PBE0-D3(BJ)//ωB97X-D3(BJ) predicts that the gas-phase ion-pair formation e⁻ + GeEtCl → GeEt⁺ + Cl⁻ + e⁻ (remark: not checked against measurements) has a thermodynamic threshold (T = 0 K) of 7.46 eV. LDA on PBEsol geometries predicts that a random distribution of interstitial boron in Ti (P63/mmc) (c = 6.2/100 per lattice site) has an electronic density of states at the Fermi energy, N(EF) of 1.0 states/(eV atom). harmonic transition-state theory on rev-vdW-DF2 predicts that the reaction Rh(acac)(cod)* → Rh(cod)* + acac* on Rh(111) precovered with 0.6 acac per nm² (1.57 nm² cell, acac: acetylacetonate, cod: 1,5-cyclooctadiene) (remark: this method missed its lab check on clean surfaces' barriers; DFT didn't follow the whole path; may be too fast, as any rise to the separated fragments isn't counted) has a log10 k_fwd (s⁻¹) at 200 °C of 10.2, a log10 k_fwd (s⁻¹) at 300 °C of 10.8, a log10 k_fwd (s⁻¹) at 400 °C of 11.2 and a log10 of the reactive sticking probability at 300 °C, assuming no blocking by the layer of 0.0. r2SCAN+rVV10 predicts that a shorted capacitor of polar (Pca21) HfO2 (001) between RuAl(110) electrodes (8 cation planes thick, CsCl-type RuAl strained to fit the film, abrupt single-domain model, polarization counted from cubic fluorite, planes counted from the interface that the polarization points away from) (remark: not checked against measurements) has an average Bader charge of the cations in cation plane 1 of 2.48 e, an average Bader charge of the cations in cation plane 2 of 2.65 e, an average Bader charge of the cations in cation plane 3 of 2.65 e, an average Bader charge of the cations in cation plane 4 of 2.65 e, an average Bader charge of the cations in cation plane 5 of 2.66 e and an average Bader charge of the cations in cation plane 6 of 2.66 e. rev-vdW-DF2 predicts that the reaction MoH2Cp2* → MoHCp2* + H* on Mo/N-terminated β-Mo2N(001) (remark: this method puts whole depositions too far uphill) has a reaction energy at infinite separation of the adsorbed species of 0.23 eV. binary-encounter-Bethe (BEB) theory on Hartree-Fock orbitals with an ωB97M-V threshold predicts that gaseous Ta(OH) (name: hydroxotantalum) (remark: not checked against measurements; Hartree-Fock's electronic state may differ from DFT's) has a Maxwellian electron-impact ionization rate coefficient at Te = 2 eV of 1.3e-15 m³/s, a Maxwellian electron-impact ionization rate coefficient at Te = 3 eV of 6e-15 m³/s, a Maxwellian electron-impact ionization rate coefficient at Te = 5 eV of 2.4e-14 m³/s and a Maxwellian electron-impact ionization rate coefficient at Te = 10 eV of 8.2e-14 m³/s. r2SCAN+rVV10 gives HI adsorbed on bare α-Al2O3(0001) (coverage 0.73 per nm², intact) (remark: at best metastable, as a reacted form is lower in r2SCAN+rVV10) a surface deformation energy of 0.11 eV, an adsorbate preparation energy of 0.00 eV, an interaction energy (E_int) of the distorted fragments, adsorbate and surface of -0.67 eV, an Ec^nl contribution to E_ads of -0.16 eV, a change in vibrational zero-point energy (ZPE) due to adsorption of 0.03 eV and a top harmonic vibrational wavenumber of the adsorbate of 2289 1/cm. optB88-vdW//r2SCAN+rVV10 predicts that the reaction HfCl4 → HfCl3* + Cl* on clean Pt(111) surface (supercell area of 1.07 nm²) (remark: r2SCAN+rVV10 missed its lab check on barriers; its electronic state is in doubt) has a ΔE‡ (from the adsorbed state) of 0.29 eV and a transition-state level, with the zero of energy at the separated reactants of -1.23 eV. r2SCAN meta-GGA gives a self-supporting film (orientation (110), thickness 1.05 nm) of AlRu (Pm-3m) (5-layer slab at 300 K, current in the [001] direction, from site projections within atomic spheres) (remark: magnetic here, unlike the bulk, perhaps spuriously; functionals differ widely on its moments) a ballistic conductance projected onto layer 1 from the top (Al + Ru), normalized to the total of 21.4 %, a ballistic conductance projected onto layer 2 from the top (Al + Ru), normalized to the total of 19.3 % and a ballistic conductance projected onto layer 3 from the top (Al + Ru), normalized to the total of 18.6 %. ωB97X-D3(BJ) gives the reactant complex of the gas-phase reaction MoO2Br2 + Si(O)(OSiH3)2 → MoO2(OSiBr(OSiH3)2)Br (singlet; second reactant: a molecular model of a silanone, which is an Si=O; surface modeled: silica) a length of the Mo–Br bond that is cleaved in the reaction of 2.66 Å, a Mayer bond order of the Mo–Br bond broken in the reaction of 0.64, a Mo-O bond distance (bond that forms during the reaction) of 4.40 Å, a Mayer bond order for the molybdenum–oxygen bond established in the course of the reaction of 0.00, a Si-Br bond distance (bond that forms during the reaction) of 2.36 Å and a Mayer bond order for the silicon–bromine bond established in the course of the reaction of 0.74. HSE06 (partly with r2SCAN force constants) + T-matrix and Boltzmann transport predicts that a F dopant on an O site (F(O)) in beta-Ga2O3 (C2/m) (defect of charge +1 on the 3-coordinated O site shared by two Ga octahedra, phonon scattering by electrons and holes omitted, orientational average) (remark: the same calculation in r2SCAN missed its lab check on dopants that give free carriers; the defect's scattering is probably a little low) has a n_defect for a 10% reduction in κL at room temperature of 2.1e+20 cm⁻³. r2SCAN+rVV10//rev-vdW-DF2 gives bond scission in CH3N(CH3)NH* to give N(CH3)2* and NH* on the N-terminated ε-TaN(10-11) slab (remark: not checked against measurements) a reaction energy at infinite separation of the adsorbed species of -2.53 eV. PBEsol on r2SCAN+rVV10 geometries gives anatase TiO2 with 1 Ga for Ti and 1 Ta for Ti in 8 formula units (lowest arrangement found, stress-free, space group P-42m, the ideal anatase cell's axes a ≤ b) (remark: not checked against measurements) a mean Ta Born charge Z* parallel to a of 5.98 e, a mean Ta BEC along b of 5.98 e, a mean Ta Born charge Z* parallel to the c axis of 6.99 e, a mean O Born charge Z* parallel to a of -3.07 e, a mean O BEC along b of -3.07 e and a mean O Born charge Z* parallel to the c axis of -2.71 e. RPBE//rev-vdW-DF2 gives the reaction Ti(C6H6)2* → Ti(C6H6)* + C6H6* on Si-terminated C54-TiSi2(111) precovered with 17.6 Si per nm² (A = 1.82 nm²) (remark: the surface itself rearranges; the layer rearranges into a lower form than its reference; an adsorbed state may be short-lived; the layer is metastable; DFT didn't follow the whole path) an Ea of the reverse step, with the products adsorbed apart as the reference of 1.92 eV. PBEsol at r2SCAN's lattice predicts that a vacancy of O next to interstitial H in rutile TiO2 (P42/mnm) (charge +1, C2v symmetry, local vibrational mode: the highest of 2) (remark: the perfect host has unstable modes in r2SCAN; the H fills the vacancy) has an ω_harm (78-site cell, 1 k-point) of 1113 1/cm. r2SCAN+rVV10 predicts that the reaction Si-O + H2O → Si-OH + H-O of one molecule with one Si-O bond in OSG (SiCOH) with a Si-CH2-Si to Si-O-Si ratio of 1:3 (Si32C16O48H32 cell) (attack on Si bonded to 3 O and 1 C, cleaving one 1.63 Å bond to O that bridges 2 Si at 138°, site chosen for low TS energy) (remark: not checked against measurements; the glass is a bond-switching model) has an energy of the pre-reaction complex relative to the gas-phase molecule and the bare glass of -0.53 eV.